Computed values

methylated amorphous SiO2 (a model of SiOCH), with 2.8 Si-CH3 and 1.4 OH per nm², bis(ethylcyclopentadienyl)ruthenium adsorbed on a full inhibitor layer of butyl(dimethylamino)dimethylsilane (bound by SiMe2(nBu)(NMe2) + H* → SiC6H15* + C2H7N; 0.7 per nm²), 1.45 nm² cell by optB88-vdW//r2SCAN+rVV10 (remark: not checked against measurements; one patch of a glass that a learned potential made; the slab may have a lower form) → energy of molecular adsorption, with negative values meaning bound -0.90 eV
Al2O3 on (0001)-oriented Al0.25Ga0.75N, mean line of the regular Al atoms inside the Al0.25Ga0.75N in a stack by PBEsol on HSE06 geometries (remark: one small model of the interface; the glass has partly ordered; the frozen core made Al's shifts 12% off in test molecules) → σ of the initial-state Al 2p core-level shifts over atoms 0.08 eV
aniline adsorbed on Ge(100)-(2×1), with one H on each dimer atom, coverage 0.78 per nm², intact by rev-vdW-DF2//r2SCAN+rVV10 (remark: not checked against measurements) → energy of adsorption, negative when adsorption is favorable -0.36 eV
β-Si3N4(0001) with 6.0 NH2/nm² and 6.0 NH/nm², band of the bend of CH bonded to two C and Hf (mixed with the C-C stretch of CH bonded to two C and Hf; the 2nd highest in wavenumber of 5 such; 2 modes per cell) at the reacting site after the step N-H* + HfCp(NMe2)3 → N-Hf(C5H5)(NMe2)2* + HNMe2, in-plane cell area of 1.5 nm² by r2SCAN+rVV10 (remark: such values missed their lab check in r2SCAN+rVV10; the product may have lower forms) → intensity-weighted band centre (harmonic) 1079 cm-1
substitutional Mo on one Si site 4.6 Å below the Si-terminated NiSi2(111) surface, Mo shifts off the site during geometry optimization by RPBE on rescaled rev-vdW-DF2 geometries (remark: the same calculation in rev-vdW-DF2 missed its lab check on pure metals) → substitution energy of Mo for Si relative to bulk Mo and bulk Si 0.67 eV
substitutional As at a site 3.0 Å below the Ru(10-10) surface by RPBE on rescaled rev-vdW-DF2 geometries (remark: the same calculation in rev-vdW-DF2 missed its lab check on pure metals) → E_subst for As replacing Ru, with μ(As) = E(AsH3, gas) − (3/2)E(H2, gas) and μ(Ru) = E(solid Ru) per atom 0.73 eV, energy of segregation from the corresponding site 4.6 Å deep to this site (negative if favorable) 0.21 eV
third transition state in the aqueous cleavage of the Si-Si bond of Si(OH)3-SiH2OH (a cluster model of silicon) by water, 3 further explicit waters, in pure water, associative path; at this point: Si-Si breaks and H transfer by ωB97M-V/SMD//B3LYP-D4 → Si-Si Wiberg bond order (bond to the leaving group) 0.34, IAO-derived charge of the silicon center 1.80 e, charge of the departing Si atom in the intrinsic atomic orbital basis 0.28 e
Sb adatom on free-standing 1L 1H-TaS2 with one top-face S atom exchanged for O by r2SCAN+rVV10 on rev-vdW-DF2 geometries (remark: this method missed its lab check; noisy, as this method makes the sheet falsely magnetic) → energy of the transition state for crossing the sheet, with the free atom as zero 2.67 eV, transition-state energy for passing through the sheet, relative to an adatom on the pristine sheet 4.48 eV
interstitial H in amorphous In-Zn-O with an In/Zn atomic ratio of 1/2, average of 6 sites, each coordinated by 2 Zn by HSE06 (remark: a learned potential made the glass; probably too shallow; leaves out levels buried in the valence band; some of its traps are shallow in r2SCAN, and may ionise in a larger cell) → filled Kohn-Sham defect level of H relative to the conduction band minimum (CBM) in the -1 charge state -1.74 eV
the gas-phase dissociative electron attachment e⁻ + SnMe2(tBu) → SnMe2 + tBu⁻ by r2SCAN-D4//ωB97X-D3(BJ) (remark: not checked against measurements) → 0 K thermochemical threshold energy 1.40 eV
α-Al2O3 (#167), Li_Al center, direction-averaged, q = -2, n_def = 1e20 cm⁻³, carrier-phonon scattering not included by PBEsol (partly with r2SCAN force constants) + T-matrix and Boltzmann transport (remark: the same calculation in r2SCAN missed its lab check on dopants that give free carriers) → LTC at 300 K with the defect modelled solely by its mass difference ΔM 35.4 W/mK
antipolar orthorhombic Hf0.5Zr0.5O2 (Pbca) with 6.25% of the cations replaced by La and 3.12% of the anions by F, stress-free, Hf15Zr15La2O62F2 SQS supercell, one configuration by r2SCAN+rVV10 (remark: not checked against measurements) → calculated band-gap energy (counting any defect levels) 4.37 eV